Cd-doped 4H-SiC (P6₃mc, 1.56% of C sites substituted, 7.6×10²⁰ cm⁻³), neutral impurity under periodic boundary conditions, hexagonal-layer site surrounded by 4 Si, site-symmetry group 3m, cell held at the undoped r2SCAN lattice, without spin-orbit coupling by HSE06 on r2SCAN geometries (remark: not checked against measurements) => share of the conduction band edge on Cd 3.3 %, spin splitting of the conduction band edge (minority minus majority) 0.032 eV
Y on B's site in free-standing monolayer h-BN by HSE06 (remark: such sites, shapes and spins missed their lab check) => net spin moment (charge +1) 1 μB, distance from the Y atom to its nearest neighbour, N (charge +1) 2.07 Å, Bader charge of the Y atom (charge +1) 2.04 e, net spin moment (charge 0) 0.0 μB, distance from the Y atom to its nearest neighbour, N (charge 0) 2.08 Å, Bader charge of the Y atom (charge 0) 1.99 e
Y substituting for Hf at the 180° domain wall on (010) in ferroelectric orthorhombic (Pca2_1) Hf0.5Zr0.5O2, in-register polar layers, tetragonal pattern unchanged, c-axis alternating cation layers, biaxial strain -2% normal to the polar axis, defect charge -1, non-polar parent-cell position (0, 0, 0), 1 defect/53 Å² of wall, oxygen not leaving its cation tetrahedron as the wall moves by r2SCAN+rVV10 (remark: not checked against measurements; the wall slides freely from some places; uncorrected for its images' field, which can attract the wall) => highest overall climb for the wall to pass the defect (easier direction) 0.463 eV, highest overall climb for the wall to pass the defect (harder direction) 0.563 eV
H_i in a-In-Si-O (In:Si = 5:1), Fermi level at the conduction band edge, relative to ½H2 by HISS (remark: a learned potential made the glass; not checked against measurements; some of its traps are shallow in r2SCAN, and may ionise in a larger cell) => standard deviation over sites of the formation energy (charge -1) 0.44 eV